AlAsGa$_{2}$N$_{2}$ (Imm2, orthorhombic) by rMGGAC => density of states N(E) averaged over approximately E$_{F}$ ± 0.2 eV 0.058 states/eV per atom
IrNb$_{3}$Pt$_{2}$(110) surface (P4/mmm, tetragonal), 4.0 Å thick layer by r²SCAN => density of states N(E) averaged over approximately E$_{F}$ ± 0.2 eV 1.040 states/eV per atom
SrAg5Se4 (Immm) by MVS => density of states N(E) averaged over approximately E$_{F}$ ± 0.2 eV 0.485 states/eV per atom
Au$_{3}$Bi$_{3}$In$_{4}$ (P3m1, trigonal) by r²SCAN (remark: doubtful) => density of states N(E) averaged over approximately E$_{F}$ ± 0.2 eV 0.372 states/eV per atom